Calculated properties

PET-OMat-S (machine-learned potential) predicts that ZrNbV4 (space group F-43m) has a shear modulus (Hill average) of 11.44 GPa, a Young's modulus (Hill average) of 33.41 GPa, an elastic constant C11 of 154.5 GPa, an elastic constant C12 of 134.4 GPa, an elastic constant C44 of 12.49 GPa and a Poisson's ratio (Hill average) of 0.461.
BEEF-vdW predicts that Sr2Ni2Si5Ge (space group Amm2, orthorhombic) (under 2 GPa) has a volume of 17.3 Å³ per atom.
PBEsol gives ordered Si0.5Sn0.5 (space group P63mc, hexagonal) (remark: doubtful) a mean lattice thermal conductivity at 300 K of 60.74 W/(m K), a lattice thermal conductivity across the c axis at 300 K of 64.19 W/(m K), a lattice thermal conductivity along the c axis at 300 K of 53.86 W/(m K) and a mean lattice thermal conductivity at 300 K with a single isotope of each element of 70.95 W/(m K).
PET-OMat-S (machine-learned potential) gives Ga2Al5P4Bi3 (space group R3m, rhombohedral) (remark: without LO-TO splitting) a top optical phonon of 421 cm⁻¹.
r2SCAN predicts that In3GaPAs3 (space group Amm2, orthorhombic) has a lattice constant a of 4.196 Å, a lattice constant b of 8.427 Å, a lattice constant c of 11.92 Å, a density of 5.279 g/cm³ and a mean distance to the nearest neighbour of 2.541 Å.
HSE06 predicts that ZnGaSnBi2Sb (space group Imm2, orthorhombic) has an energy of mixing from ZnGaSnSb3 and ZnGaSnBi3 in the Imm2 structure of -2.467 meV/atom.
r2SCAN predicts that HfSn2SiO8 (space group I-4m2, tetragonal) has a calculated smallest direct gap of 3.140 eV.
HISS predicts that WN (space group P63mc) (remark: doubtful: it includes the strain energy of another functional's geometry) has an energy relative to the Cm structure of 462.8 meV/atom.